First-principles data

crystal & symmetry & case & functional & remark & result \\
\hline
Au$_2$Cu$_2$Sn & I4mm, tetragonal & Pt$_{Au}$ (10-fold site), 1 in every 10 substituted & PET-MAD-S 1.6 (machine-learned potential) & - & substitution energy E$_{sub}$ -0.50 eV \\
CaIrB & C2/m & (100) surface, 10.5 Å film & hybrid DFT (HSE06) & - & calculated electronic band gap 0.00 eV \\
Cd5ZnTe6 & I222 & Se substituting for Te (next to 3 Cd and 1 Zn), 1 in 12 & DFT (PBEsol) & - & a-axis length 4.505 Å; unit cell dimension b 7.650 Å; unit cell dimension c 20.19 Å; mean distance between the dopant and its 4 nearest neighbours 2.652 Å; per-atom volume change ΔV/V$_0$ -1.546 % \\
Cu$_5$Pd$_7$ & C2/m, monoclinic & - & hybrid DFT (HSE06) & - & DOS near E$_F$ (about ±0.4 eV) 0.560 states/eV per atom \\
Mo$_3$Ta$_4$ & I4/mmm, tetragonal & Zr$_{Ta}$ (14-fold site), 1 in every 20 substituted & N12 & doubtful: it includes the strain energy of another functional's geometry & substitution energy E$_{sub}$ 0.69 eV \\
CuIO$_6$Sr & P312, trigonal & - & hybrid DFT (HSE06) & doubtful: it includes the strain energy of another functional's geometry & enthalpy of formation -1.08 eV per atom \\
Sc3RhAl3Si2 & P-62m & (10-10) surface, 22.8 Å film & hybrid DFT (HSE06) & - & calculated electronic band gap 0.00 eV \\
Mo3ReS5Se3 & Cm & neutral S vacancy (site 5 of 5), 24-atom cell & DFT (r2SCAN) & - & DOS near E$_F$ (about ±0.4 eV) 0.358 states/eV per atom \\
Ba$_2$GeO$_6$Zr & Fm$\bar{3}$m, cubic & V$_{Ge}^{0}$, 40-atom supercell & r2SCAN+D3(BJ)-ATM & doubtful: the moment doesn't fit the electron count, so bands are partly filled on this k-mesh & total magnetic moment per cell 3.333 μB; highest spin magnetic moment among all atomic sites 0.481 μB \\
AgInSn$_2$(110) & P4/mmm, tetragonal & 4.7 Å thick film & hybrid DFT (HSE06) & - & DOS near E$_F$ (about ±0.2 eV) 0.527 states/eV per atom \\
Au$_2$Ba$_5$Ga & Fmmm, orthorhombic & Li$_{Au}$, 1 in every 8 substituted & hybrid DFT (HSE06) & - & DOS near E$_F$ (about ±0.4 eV) 0.831 states/eV per atom \\
ordered CaMg$_{0.5}$Zn$_{1.5}$ & R$\bar{3}$m, rhombohedral & Ga$_{Zn}$, 1 in every 12 substituted & HSE12s & - & DOS near E$_F$ (about ±0.4 eV) 0.491 states/eV per atom \\
Ag$_3$Cl$_6$K & Cmmm, orthorhombic & - & DFT (PBEsol) & - & enthalpy of formation -0.75 eV per atom \\
BiInPt$_5$ & P4/mmm, tetragonal & Cd$_{Bi}$, 1 in every 4 substituted & optB88-vdW & doubtful: it includes the strain energy of another functional's geometry & substitution energy E$_{sub}$ -0.39 eV \\
SrMgZnGa2 & I-4m2 & Li substituting for Ga, 1 in 10 & DFT (LDA) & - & DOS near E$_F$ (about ±0.4 eV) 0.458 states/eV per atom \\
Cu$_4$Si$_3$Sr$_2$Zn & P$\bar{4}$m2, tetragonal & Cu$_{i}^{0}$, 30-atom supercell & DFT (r2SCAN) & - & maximum atomic displacement in the host lattice 2.280 Å \\